{"formula": "monoclinic HfO2", "case": "fluorine dopant on an oxygen site paired with a nitrogen dopant on an oxygen site (FO–NO), charge +1, spin 1/2, on the O site with 3 Hf at a mean 2.08 Å and the O site with 3 Hf at a mean 2.08 Å, about C1 symmetry, nucleus: F with 3 Hf at 2.17 to 2.28 Å and 1 O at 2.48 Å, part of the defect, 2.76 Å from the atom with the most spin", "xc": "HSE06 hybrid DFT", "remark": "this charge is never the stable one; in a test radical the isotropic part was over 25% off the all-electron value", "isotropic ¹⁹F hyperfine coupling a [MHz]": 21.5, "axial ¹⁹F hyperfine coupling b (A∥ = a + 2b) [MHz]": 12.3}
{"formula": "alpha-quartz SiO2", "sg": "P3221", "case": "As on Si's site next to interstitial F, charge +1, spin 1/2, about C1 symmetry, nucleus: F with 1 O at 1.93 Å, part of the defect and with the most spin", "xc": "HSE06 hybrid DFT", "remark": "in a test radical the isotropic part was over 25% off the all-electron value", "isotropic ¹⁹F hyperfine coupling a [MHz]": 562, "axial ¹⁹F hyperfine coupling b (A∥ = a + 2b) [MHz]": 1001}